Relaxed structures from a DFT study of Cd on Zn's site at the threading edge (a-type) dislocation in ZnO (P63mc)

They can include metastable forms and reference structures, such as a clean host or a free molecule. Learned potentials proposed many of the starting structures, and made any amorphous part.

The defect in the dipole's cell (CdO340Zn339, charge +2), relaxed in r2SCAN:
680
Lattice="27.3351 0 0 1.646 28.0585 -0.0001 0 0 10.4225" pbc="T T T"
Zn 2.94 14.84 -0.001
Zn 9.154 14.826 0.001
Zn 6.051 14.913 0.001
Zn 1.361 17.634 0.002
Zn 10.721 17.627 0.004
Zn 4.475 17.735 0.003
Zn 7.615 17.732 0.004
Zn 23.932 20.246 0.01
Zn 15.461 20.258 0.011
Zn 12.393 20.416 0.003
Zn 27.009 20.41 0.001
Zn 2.838 20.512 0
Zn 6.042 20.549 0
Zn 9.241 20.514 0.001
Zn 19.675 25.496 0.011
O 3.198 9.036 1.943
O 8.899 8.988 1.95
O 6.056 9.302 1.901
O 4.495 12.07 1.946
O 7.616 12.055 1.948
O 19.703 16.929 1.928
O 18.336 19.981 1.899
O 21.06 19.978 1.904
O 16.343 0.19 1.986
O 19.715 0.164 1.984
O 12.932 0.338 1.984
O 23.132 0.258 1.979
O 26.58 0.42 1.978
O 9.502 0.545 1.987
O 2.691 0.6 1.984
O 6.096 0.654 1.989
O 18.035 2.89 1.977
O 21.406 2.901 1.976
O 14.662 2.961 1.981
O 24.816 3.002 1.976
O 11.25 3.126 1.986
O 0.927 3.176 1.983
O 4.386 3.406 2.003
O 7.805 3.373 2.002
O 19.721 5.626 1.972
O 16.391 5.66 1.975
O 23.061 5.669 1.972
O 13.044 5.77 1.98
O 26.437 5.793 1.976
O 2.535 6.022 1.99
O 9.639 5.979 1.991
O 6.093 6.371 2.026
O 18.123 8.448 1.967
O 21.314 8.45 1.966
O 14.958 8.546 1.97
O 24.486 8.553 1.967
O 11.863 8.728 1.971
O 27.585 8.749 1.967
O 19.713 11.278 1.962
O 16.617 11.353 1.964
O 22.81 11.353 1.963
O 13.577 11.555 1.968
O 25.851 11.563 1.966
O 1.502 11.824 1.959
O 10.588 11.796 1.963
O 18.178 14.149 1.952
O 21.238 14.146 1.952
O 15.168 14.378 1.962
O 24.249 14.376 1.961
O 12.174 14.619 1.967
O 27.243 14.632 1.965
O 2.932 14.846 1.962
O 9.163 14.833 1.964
O 6.052 14.916 1.962
O 16.736 17.183 1.952
O 22.671 17.172 1.95
O 13.757 17.446 1.968
O 25.65 17.446 1.966
O 1.356 17.635 1.967
O 10.726 17.63 1.969
O 4.474 17.732 1.967
O 7.618 17.73 1.968
O 15.444 20.266 1.972
O 23.947 20.253 1.971
O 12.386 20.411 1.968
O 27.015 20.402 1.966
O 2.841 20.502 1.967
O 6.043 20.538 1.968
O 9.239 20.506 1.969
O 17.77 22.848 1.957
O 21.598 22.834 1.957
O 14.406 23.034 1.984
O 24.971 23 1.982
O 11.046 23.189 1.976
O 28.355 23.162 1.974
O 4.373 23.252 1.973
O 7.709 23.262 1.974
O 19.677 25.468 2.009
O 16.253 25.618 1.991
O 23.105 25.578 1.99
O 26.55 25.74 1.978
O 12.826 25.812 1.983
O 2.647 25.902 1.977
O 9.426 25.948 1.981
O 6.043 25.979 1.979
Zn 19.696 18.745 2.545
Cd 19.684 21.757 2.51
Zn 19.722 2.047 2.596
Zn 16.335 2.074 2.598
Zn 23.133 2.138 2.595
Zn 12.921 2.22 2.599
Zn 26.575 2.299 2.596
Zn 9.481 2.431 2.604
Zn 2.698 2.484 2.603
Zn 6.087 2.538 2.61
Zn 14.698 4.832 2.6
Zn 18.05 4.761 2.598
Zn 21.399 4.773 2.596
Zn 24.772 4.871 2.597
Zn 0.853 5.041 2.604
Zn 11.308 4.994 2.606
Zn 7.85 5.238 2.633
Zn 4.332 5.274 2.631
Zn 16.514 7.518 2.604
Zn 19.719 7.488 2.602
Zn 22.928 7.527 2.602
Zn 13.355 7.612 2.607
Zn 26.096 7.631 2.604
Zn 1.835 7.79 2.606
Zn 10.281 7.761 2.609
Zn 7.355 8.021 2.617
Zn 4.73 8.08 2.637
Zn 18.142 10.299 2.605
Zn 21.284 10.3 2.605
Zn 15.032 10.397 2.607
Zn 24.399 10.403 2.606
Zn 11.995 10.58 2.606
Zn 27.44 10.599 2.603
Zn 9.005 10.831 2.597
Zn 3.087 10.873 2.595
Zn 6.05 11.101 2.589
Zn 19.707 13.12 2.601
Zn 16.599 13.197 2.603
Zn 22.818 13.196 2.602
Zn 13.584 13.408 2.603
Zn 25.839 13.415 2.602
Zn 10.589 13.648 2.603
Zn 1.498 13.674 2.602
Zn 4.514 13.904 2.607
Zn 7.581 13.889 2.607
Zn 18.138 15.981 2.592
Zn 21.265 15.976 2.592
Zn 15.152 16.227 2.601
Zn 24.259 16.224 2.599
Zn 12.171 16.475 2.605
Zn 27.242 16.488 2.604
Zn 2.947 16.697 2.608
Zn 9.138 16.684 2.609
Zn 6.045 16.767 2.609
Zn 16.813 19.029 2.595
Zn 22.581 19.014 2.594
Zn 13.859 19.305 2.604
Zn 25.539 19.304 2.603
Zn 1.291 19.497 2.602
Zn 10.782 19.49 2.604
Zn 4.451 19.595 2.602
Zn 7.631 19.592 2.603
Zn 23.308 22.043 2.583
Zn 16.06 22.063 2.585
Zn 12.69 22.262 2.59
Zn 26.7 22.254 2.587
Zn 2.717 22.37 2.592
Zn 6.043 22.408 2.594
Zn 9.36 22.373 2.594
Zn 17.92 24.701 2.6
Zn 21.427 24.686 2.6
Zn 14.492 24.911 2.594
Zn 24.868 24.874 2.593
Zn 28.304 25.038 2.592
Zn 4.362 25.128 2.594
Zn 7.727 25.136 2.596
Zn 11.093 25.064 2.595
Zn 19.669 27.374 2.597
Zn 16.249 27.504 2.6
Zn 23.092 27.461 2.599
Zn 26.54 27.622 2.594
Zn 12.817 27.697 2.597
Zn 2.653 27.785 2.594
Zn 9.42 27.829 2.6
Zn 6.05 27.858 2.599
O 6.05 11.088 4.536
O 18.139 15.977 4.547
O 21.264 15.972 4.547
O 19.696 18.75 4.495
O 16.333 2.091 4.587
O 19.722 2.064 4.585
O 12.922 2.236 4.59
O 23.13 2.155 4.583
O 26.573 2.325 4.585
O 9.48 2.448 4.598
O 2.699 2.503 4.595
O 6.088 2.548 4.602
O 14.698 4.85 4.583
O 18.05 4.777 4.579
O 21.398 4.792 4.577
O 24.77 4.893 4.579
O 11.306 5.012 4.592
O 0.855 5.064 4.589
O 4.348 5.281 4.618
O 7.83 5.253 4.616
O 16.514 7.527 4.572
O 19.719 7.499 4.571
O 22.928 7.538 4.57
O 13.353 7.617 4.573
O 26.099 7.64 4.569
O 1.839 7.79 4.566
O 10.279 7.759 4.57
O 4.722 7.997 4.554
O 7.366 7.972 4.551
O 18.139 10.302 4.57
O 21.286 10.304 4.569
O 15.024 10.395 4.572
O 24.405 10.402 4.57
O 11.986 10.572 4.574
O 27.448 10.592 4.57
O 9 10.823 4.561
O 3.095 10.862 4.556
O 19.706 13.119 4.563
O 16.592 13.193 4.566
O 22.825 13.193 4.565
O 13.574 13.399 4.572
O 25.849 13.407 4.57
O 10.577 13.635 4.571
O 1.51 13.661 4.568
O 4.52 13.888 4.563
O 7.574 13.873 4.564
O 15.158 16.223 4.568
O 24.255 16.219 4.566
O 12.17 16.462 4.576
O 27.243 16.475 4.574
O 2.95 16.683 4.572
O 9.135 16.669 4.574
O 6.044 16.754 4.572
O 16.847 19.036 4.558
O 22.552 19.019 4.554
O 13.881 19.291 4.578
O 25.517 19.291 4.576
O 1.281 19.484 4.576
O 10.792 19.477 4.578
O 4.449 19.585 4.576
O 7.634 19.582 4.576
O 23.256 22.034 4.61
O 16.108 22.053 4.61
O 26.683 22.25 4.587
O 12.706 22.257 4.589
O 2.711 22.369 4.581
O 6.043 22.409 4.58
O 9.366 22.371 4.582
O 21.392 24.639 4.611
O 17.95 24.658 4.611
O 14.503 24.913 4.592
O 24.855 24.878 4.59
O 4.36 25.14 4.582
O 7.728 25.147 4.584
O 11.098 25.073 4.586
O 28.297 25.051 4.584
O 19.668 27.383 4.594
O 16.256 27.5 4.596
O 23.083 27.456 4.593
O 26.535 27.64 4.585
O 12.82 27.711 4.591
O 2.65 27.805 4.585
O 9.422 27.844 4.59
O 6.049 27.875 4.589
O 19.678 21.681 4.816
Zn 6.083 6.367 5.141
Zn 16.342 0.209 5.207
Zn 19.714 0.183 5.206
Zn 12.937 0.348 5.204
Zn 23.125 0.272 5.201
Zn 26.577 0.442 5.199
Zn 2.689 0.613 5.201
Zn 9.503 0.555 5.203
Zn 6.096 0.657 5.204
Zn 18.035 2.903 5.202
Zn 21.406 2.916 5.198
Zn 14.663 2.973 5.201
Zn 24.812 3.016 5.196
Zn 11.252 3.134 5.202
Zn 0.925 3.188 5.198
Zn 4.387 3.395 5.205
Zn 7.803 3.368 5.204
Zn 19.721 5.629 5.197
Zn 16.392 5.66 5.197
Zn 23.061 5.67 5.193
Zn 13.041 5.765 5.193
Zn 26.44 5.79 5.187
Zn 2.546 6.015 5.177
Zn 9.625 5.971 5.181
Zn 18.125 8.439 5.205
Zn 21.313 8.441 5.204
Zn 14.962 8.533 5.206
Zn 24.483 8.54 5.203
Zn 11.87 8.711 5.208
Zn 27.58 8.733 5.205
Zn 3.2 9.023 5.197
Zn 8.902 8.977 5.2
Zn 6.056 9.28 5.17
Zn 16.613 11.341 5.21
Zn 19.712 11.267 5.209
Zn 22.813 11.341 5.209
Zn 13.574 11.541 5.209
Zn 25.855 11.549 5.207
Zn 1.504 11.812 5.205
Zn 10.587 11.784 5.208
Zn 7.612 12.042 5.204
Zn 4.498 12.058 5.203
Zn 18.173 14.141 5.208
Zn 21.242 14.137 5.207
Zn 15.16 14.369 5.206
Zn 24.258 14.367 5.206
Zn 12.163 14.607 5.21
Zn 27.254 14.621 5.208
Zn 2.94 14.84 5.211
Zn 9.154 14.826 5.213
Zn 6.051 14.913 5.212
Zn 19.703 16.943 5.173
Zn 16.741 17.188 5.197
Zn 22.668 17.175 5.197
Zn 13.753 17.439 5.213
Zn 25.655 17.44 5.212
Zn 1.361 17.634 5.215
Zn 10.721 17.627 5.216
Zn 4.475 17.735 5.215
Zn 7.615 17.732 5.216
Zn 15.461 20.265 5.21
Zn 23.931 20.253 5.209
Zn 12.395 20.414 5.216
Zn 27.007 20.409 5.214
Zn 2.837 20.512 5.212
Zn 6.042 20.549 5.211
Zn 9.242 20.514 5.213
Zn 14.436 23.045 5.213
Zn 24.94 23.013 5.214
Zn 11.057 23.203 5.207
Zn 28.344 23.181 5.206
Zn 4.369 23.27 5.205
Zn 7.712 23.278 5.205
Zn 19.675 25.495 5.21
Zn 16.271 25.612 5.209
Zn 23.084 25.571 5.208
Zn 12.833 25.826 5.205
Zn 26.542 25.761 5.203
Zn 2.644 25.923 5.201
Zn 6.043 25.995 5.202
Zn 9.429 25.963 5.203
Zn 18.384 19.993 5.253
Zn 21.017 19.97 5.259
Zn 17.889 22.802 5.285
Zn 21.47 22.785 5.285
O 6.056 9.302 7.113
O 19.703 16.939 7.122
O 16.342 0.191 7.197
O 19.715 0.165 7.196
O 23.125 0.247 7.191
O 12.939 0.329 7.196
O 26.577 0.415 7.19
O 9.505 0.541 7.199
O 2.69 0.598 7.196
O 6.097 0.652 7.201
O 18.035 2.889 7.189
O 21.407 2.901 7.187
O 14.662 2.961 7.192
O 24.813 2.998 7.188
O 11.252 3.123 7.198
O 0.926 3.175 7.194
O 4.385 3.405 7.214
O 7.806 3.372 7.213
O 19.721 5.626 7.183
O 16.391 5.66 7.186
O 23.061 5.669 7.183
O 13.044 5.77 7.191
O 26.436 5.792 7.188
O 2.534 6.021 7.202
O 9.64 5.978 7.202
O 6.094 6.37 7.237
O 18.123 8.449 7.178
O 21.314 8.45 7.178
O 14.958 8.547 7.181
O 24.485 8.554 7.178
O 11.863 8.729 7.182
O 27.585 8.75 7.178
O 3.198 9.036 7.154
O 8.899 8.988 7.161
O 19.713 11.279 7.173
O 16.618 11.355 7.175
O 22.809 11.355 7.175
O 13.578 11.557 7.179
O 25.851 11.565 7.177
O 1.501 11.825 7.17
O 10.589 11.796 7.175
O 4.495 12.071 7.157
O 7.616 12.055 7.159
O 21.236 14.15 7.164
O 18.179 14.154 7.164
O 15.172 14.384 7.174
O 24.246 14.381 7.173
O 12.175 14.621 7.179
O 27.242 14.634 7.176
O 2.932 14.847 7.173
O 9.164 14.834 7.175
O 6.052 14.917 7.174
O 16.748 17.195 7.16
O 22.66 17.18 7.158
O 13.763 17.45 7.181
O 25.644 17.449 7.179
O 1.353 17.637 7.179
O 10.729 17.631 7.181
O 4.473 17.733 7.179
O 7.619 17.73 7.18
O 21.029 20.04 7.181
O 18.375 20.051 7.182
O 15.463 20.265 7.17
O 23.929 20.251 7.169
O 12.397 20.41 7.181
O 27.004 20.402 7.179
O 2.836 20.501 7.179
O 6.043 20.538 7.179
O 9.243 20.506 7.18
O 14.439 23.024 7.197
O 24.936 22.989 7.196
O 11.057 23.185 7.189
O 28.343 23.158 7.187
O 4.37 23.25 7.185
O 7.712 23.26 7.186
O 19.676 25.489 7.203
O 23.08 25.549 7.2
O 16.276 25.593 7.201
O 26.54 25.731 7.191
O 12.836 25.805 7.195
O 2.643 25.899 7.188
O 9.43 25.946 7.192
O 6.043 25.977 7.19
O 17.914 22.784 7.263
O 21.446 22.768 7.264
Zn 19.684 21.665 7.744
Zn 19.723 2.047 7.808
Zn 16.333 2.075 7.809
Zn 23.131 2.13 7.806
Zn 12.924 2.214 7.81
Zn 26.573 2.296 7.807
Zn 9.482 2.428 7.815
Zn 2.697 2.483 7.814
Zn 6.088 2.537 7.821
Zn 14.697 4.831 7.811
Zn 18.05 4.76 7.809
Zn 21.399 4.772 7.808
Zn 24.771 4.868 7.808
Zn 0.852 5.04 7.815
Zn 11.309 4.992 7.816
Zn 7.851 5.237 7.844
Zn 4.332 5.274 7.842
Zn 16.514 7.518 7.815
Zn 19.719 7.488 7.813
Zn 22.928 7.527 7.813
Zn 13.355 7.612 7.819
Zn 26.096 7.631 7.815
Zn 1.834 7.789 7.817
Zn 10.282 7.761 7.82
Zn 7.355 8.021 7.828
Zn 4.73 8.081 7.848
Zn 18.142 10.3 7.816
Zn 21.284 10.301 7.816
Zn 15.033 10.398 7.818
Zn 24.398 10.404 7.817
Zn 11.996 10.582 7.817
Zn 27.439 10.6 7.814
Zn 9.005 10.831 7.808
Zn 3.087 10.874 7.806
Zn 6.05 11.101 7.8
Zn 19.707 13.121 7.812
Zn 16.601 13.199 7.813
Zn 22.817 13.198 7.813
Zn 13.587 13.412 7.814
Zn 25.836 13.418 7.812
Zn 10.591 13.649 7.814
Zn 1.497 13.675 7.813
Zn 4.513 13.905 7.818
Zn 7.582 13.89 7.819
Zn 18.145 15.986 7.802
Zn 21.258 15.981 7.802
Zn 15.163 16.235 7.812
Zn 24.25 16.23 7.811
Zn 12.177 16.478 7.816
Zn 27.237 16.49 7.815
Zn 2.944 16.698 7.819
Zn 9.141 16.685 7.82
Zn 6.045 16.769 7.82
Zn 19.698 18.741 7.766
Zn 16.833 19.039 7.801
Zn 22.565 19.021 7.8
Zn 13.876 19.311 7.817
Zn 25.522 19.309 7.815
Zn 1.283 19.499 7.813
Zn 10.79 19.492 7.815
Zn 4.449 19.596 7.813
Zn 7.634 19.593 7.814
Zn 23.254 22.03 7.781
Zn 16.111 22.052 7.783
Zn 12.709 22.263 7.798
Zn 26.68 22.254 7.795
Zn 2.711 22.37 7.802
Zn 6.043 22.408 7.805
Zn 9.366 22.373 7.804
Zn 17.956 24.681 7.811
Zn 21.388 24.664 7.812
Zn 14.504 24.903 7.806
Zn 24.855 24.866 7.805
Zn 28.299 25.036 7.802
Zn 4.361 25.126 7.805
Zn 7.728 25.135 7.807
Zn 11.098 25.062 7.806
Zn 19.668 27.38 7.813
Zn 23.085 27.441 7.806
Zn 16.256 27.486 7.807
Zn 26.536 27.615 7.804
Zn 12.82 27.692 7.808
Zn 2.651 27.782 7.805
Zn 9.421 27.827 7.811
Zn 6.05 27.857 7.81
O 6.05 11.088 9.747
O 19.697 18.716 9.703
O 16.333 2.092 9.799
O 19.723 2.065 9.796
O 12.922 2.238 9.801
O 23.131 2.157 9.793
O 26.574 2.325 9.795
O 9.479 2.448 9.808
O 2.699 2.504 9.806
O 6.088 2.548 9.813
O 18.05 4.778 9.79
O 21.398 4.793 9.789
O 14.698 4.85 9.794
O 24.77 4.894 9.79
O 11.306 5.013 9.803
O 0.855 5.064 9.8
O 4.348 5.281 9.829
O 7.83 5.253 9.827
O 16.513 7.527 9.783
O 19.719 7.499 9.782
O 22.928 7.538 9.781
O 13.353 7.617 9.784
O 26.099 7.639 9.78
O 1.84 7.79 9.777
O 10.278 7.759 9.781
O 4.722 7.997 9.766
O 7.366 7.972 9.762
O 18.138 10.301 9.781
O 21.286 10.303 9.78
O 15.024 10.394 9.783
O 24.406 10.401 9.781
O 11.985 10.571 9.785
O 27.449 10.592 9.781
O 8.999 10.823 9.772
O 3.095 10.862 9.767
O 19.706 13.117 9.774
O 16.59 13.19 9.776
O 22.826 13.19 9.776
O 13.573 13.398 9.783
O 25.849 13.406 9.781
O 10.577 13.635 9.782
O 1.51 13.661 9.779
O 4.52 13.888 9.774
O 7.574 13.873 9.775
O 18.138 15.972 9.758
O 21.265 15.967 9.757
O 15.158 16.221 9.778
O 24.255 16.217 9.776
O 12.17 16.461 9.787
O 27.244 16.474 9.785
O 2.95 16.682 9.783
O 9.135 16.669 9.785
O 6.044 16.754 9.783
O 16.829 19.026 9.757
O 22.57 19.009 9.756
O 13.878 19.291 9.79
O 25.52 19.291 9.788
O 1.283 19.484 9.787
O 10.791 19.477 9.789
O 4.449 19.585 9.786
O 7.633 19.582 9.787
O 16.081 22.042 9.798
O 23.283 22.023 9.797
O 12.7 22.257 9.796
O 26.689 22.25 9.794
O 2.712 22.369 9.791
O 6.042 22.409 9.79
O 9.364 22.371 9.792
O 17.95 24.683 9.817
O 21.393 24.663 9.817
O 14.502 24.914 9.803
O 24.856 24.88 9.801
O 4.36 25.14 9.793
O 7.728 25.148 9.794
O 11.098 25.074 9.797
O 28.298 25.052 9.794
O 19.668 27.384 9.812
O 16.253 27.505 9.803
O 23.085 27.461 9.8
O 26.536 27.642 9.795
O 12.819 27.712 9.801
O 2.651 27.805 9.796
O 9.422 27.845 9.801
O 6.049 27.875 9.799
O 19.68 21.662 9.86
Zn 16.34 0.21 10.417
Zn 19.716 0.184 10.416
Zn 23.126 0.274 10.41
Zn 12.936 0.35 10.413
Zn 26.578 0.442 10.41
Zn 2.69 0.613 10.412
Zn 9.502 0.555 10.414
Zn 6.096 0.658 10.415
Zn 18.035 2.903 10.412
Zn 21.407 2.917 10.41
Zn 14.662 2.974 10.413
Zn 24.813 3.017 10.407
Zn 11.251 3.135 10.412
Zn 0.926 3.188 10.409
Zn 4.387 3.396 10.416
Zn 7.802 3.368 10.415
Zn 19.721 5.629 10.408
Zn 16.392 5.66 10.408
Zn 23.061 5.67 10.404
Zn 13.04 5.765 10.404
Zn 26.44 5.79 10.398
Zn 2.546 6.015 10.388
Zn 9.624 5.971 10.392
Zn 6.083 6.367 10.352
Zn 18.124 8.438 10.416
Zn 21.313 8.44 10.415
Zn 14.962 8.532 10.417
Zn 24.483 8.539 10.414
Zn 11.87 8.711 10.419
Zn 27.58 8.733 10.416
Zn 3.2 9.023 10.409
Zn 8.902 8.977 10.411
Zn 6.056 9.28 10.382
Zn 16.612 11.339 10.421
Zn 19.712 11.265 10.421
Zn 22.814 11.339 10.42
Zn 13.573 11.541 10.42
Zn 25.855 11.549 10.418
Zn 1.505 11.812 10.416
Zn 10.587 11.784 10.419
Zn 7.612 12.042 10.415
Zn 4.498 12.058 10.414
Zn 18.171 14.136 10.418
Zn 21.244 14.132 10.418
Zn 15.159 14.368 10.417
Zn 24.259 14.366 10.416
Zn 12.163 14.607 10.421
Zn 27.254 14.621 10.419
Zn 19.703 16.925 10.405
Zn 16.743 17.186 10.412
Zn 22.667 17.171 10.411
Zn 13.754 17.438 10.421
Zn 25.655 17.439 10.42
Zn 18.385 19.989 10.399
Zn 21.017 19.965 10.409
Zn 17.852 22.807 10.408
Zn 21.51 22.789 10.408
Zn 14.428 23.044 10.421
Zn 24.948 23.013 10.421
Zn 11.054 23.204 10.417
Zn 28.346 23.182 10.415
Zn 4.37 23.27 10.415
Zn 7.711 23.278 10.416
Zn 16.267 25.619 10.421
Zn 23.087 25.578 10.421
Zn 12.832 25.827 10.415
Zn 26.543 25.762 10.413
Zn 2.644 25.924 10.412
Zn 6.043 25.995 10.413
Zn 9.428 25.963 10.414
